{"formula": "BaAgGa3", "sg": "I-4m2", "case": "on the lattice of BaMgGa3", "xc": "r2SCAN", "electronic density of states near the Fermi level (within about 0.2 eV) [states/eV per atom]": 0.395}
{"formula": "infinite-layer LaNiO₂", "case": "(001) biaxial strain, ε = -0.8%", "xc": "r2SCAN", "electronic density of states near the Fermi level (within about 0.2 eV) [states/eV per atom]": 0.126, "spin polarization near the Fermi level [%]": 58.31, "highest spin magnetic moment among all atomic sites [Bohr magnetons]": 0.906}